CaSbO2Cl (space group P21/m) by r²SCAN => formation energy per atom -2.3 eV per atom
ordered Ti2Sn0.5Ge0.5AsTe2 (space group I-42m), P = 1.5 GPa by r²SCAN+D3(BJ) => lowest zone-center optical phonon frequency (negative if imaginary) 73.54 cm-1
Sc4AsSb2Bi (space group P2/m), (001) in-plane biaxial strain of -2.4% by LDA => average DOS within approximately ±0.2 eV of the Fermi level 0.204 states/eV per atom
ordered Si0.5Ge2.5N4 (space group Cc) by r²SCAN (remark: doubtful) => hole effective mass (harmonic mean over directions) 1.493 m0
Ta10MoW (space group C2/m), -1.5% biaxial strain in the (001) plane by EAM (force field) => V/N 17 A^3/atom
Al (space group P-62m) by LDA => computed Eg 0.0 eV; vs measured: Al (Fm-3m): band gap 0 eV (a metal, no gap)
Ru2Rh2Co (space group Immm) by rMS-RPBEl => magnetization M 0.3 μB per atom
NbPt3 (space group P63/mmc) by GGA-PBEsol => formation energy per atom -0.7 eV per atom
Sr2AuBiO6 (space group C2/m) by MACE-MPA-0 (machine-learned potential) => formation energy per atom -1.7 eV per atom
AlBiO3 (space group C2/m), +2% biaxial strain in the (001) plane by r²SCAN (remark: without LO-TO splitting) => highest optical phonon frequency at Γ 652 cm-1
AgInSTe (space group I212121) by GW (G₀W₀@PBEsol) => computed Eg 0.8 eV
NiTe (space group R-3m), +1% uniaxial strain along [1-100] by rVV10 => average DOS within approximately ±0.2 eV of the Fermi level 0.752 states/eV per atom, ⟨vF⟩ 4.592 10⁵ m/s, strain energy per atom 0.490 meV per atom, applied uniaxial stress (σ > 0 for tension) 0.648 GPa
ordered W0.5Mo0.5S1.75Se0.25 (space group P3m1), biaxially strained by +1.5% in the (0001) plane, cell otherwise fixed by HSE06+D3(BJ) => computed Eg 0.8 eV
NaNCO (space group Cmcm) by PBE0 => computed smallest valence-to-conduction band gap at the same k-point 7.084 eV
CaBi2O6 (space group P-31m) by BLYP+D3(BJ) (remark: doubtful: it relaxed to a cell whose proportions differ from the given one's by over 8%) => computed smallest valence-to-conduction band gap at the same k-point 0.378 eV
Sn2Hg2ZnS5 (space group R3m) by r²SCAN (remark: without LO-TO splitting) => highest optical phonon frequency at Γ 298 cm-1
VFe4AlSi2 (space group R-3m) by vdW-DF3-opt2 (remark: without LO-TO splitting) => highest optical phonon frequency at Γ 383 cm-1
MnCoTe (space group F-43m), +1.5% uniaxial strain along [111] by r²SCAN => V/N 17 A^3/atom
L10 AuCu (space group P4/mmm), -2.4% uniaxial strain along [001] by GGA-PBEsol (remark: doubtful: the k-mesh, or the interpolation on it, may be too coarse) => strain energy per atom 2.501 meV per atom, applied uniaxial stress (σ > 0 for tension) -1.023 GPa
NbV5 (space group P-3m1) by GGA-PBEsol => bulk modulus 191 GPa
ordered BaHf0.5Ti0.5RhAs2 (space group C222) by r²SCAN => density ρ 7.292 g/cm^3, nearest-neighbor distance averaged over all atoms 2.720 Å, unit-cell edge length a 5.741 Å, cell parameter along the b axis 13.91 Å, c 5.741 Å, average distance from the As site to its 4 nearest neighbors 2.572 Å
Ga3Al2NSb4 (space group R3m) by HSE => average DOS within approximately ±0.2 eV of the Fermi level 0.089 states/eV per atom
Pt4GaSi (space group P4/mmm) by GGA-PBEsol => elastic tensor component C33 339.1 GPa, elastic tensor component C44 63.26 GPa, orientationally averaged unscreened plasma frequency 6.023 eV, in-plane Drude plasma frequency 5.998 eV, c-axis Drude plasma frequency 6.074 eV, direction-averaged resistivity scaling figure of merit (ρ0λ) 17.34 10⁻¹⁶ Ω m²
VNi2Zn (space group P4/mmm) by r²SCAN => density ρ 8.379 g/cm^3, nearest-neighbor distance averaged over all atoms 2.525 Å, unit-cell edge length a 2.562 Å, c 7.054 Å, average distance from the Ni site to its 14 nearest neighbors 2.681 Å
LuNi2B2C (space group I4/mmm) by r²SCAN => unit-cell edge length a 3.437 Å, c 10.57 Å, density ρ 8.672 g/cm^3, nearest-neighbor distance averaged over all atoms 1.839 Å, shortest Lu–X distance (X in the first shell) 2.430 Å, longest Lu–X distance (X = first-shell neighbor) 2.430 Å; vs measured: a = 3.462 Å (298 K)
L12 MnNi3 (space group Pm-3m), uniaxially strained by -2% along [110] by HSE => magnetization M 1.5 μB per atom; vs measured: unstrained MnNi3 (Pm-3m): saturation moment per atom 1.015 μB (ordered, annealed 3 weeks at 470 C, extrapolated to infinite field and 0 K, specific magnetization)
TiAu3 (space group Pm-3m) by GGA-PBEsol => computed Eg 0.0 eV
CaGaAlSe2S2 (space group P21) by r²SCAN => mean electronic dielectric constant ε∞ 5.010, directionally averaged long-wavelength refractive index 2.238
RbCd2BO3BrCl (space group R3) by AM05 => bulk modulus 23 GPa
YHf2N3 (space group P-3m1), uniaxially strained by -2% along [0001] by GGA-PBEsol => V/N 12 A^3/atom
BaSnN2 (space group I-42d) by PBEsol+D3(BJ) (remark: doubtful: it includes the strain energy of another functional's geometry) => formation energy per atom -0.6 eV per atom
Ta2W2Ir (space group I4/mmm) by HSE => V/N 16 A^3/atom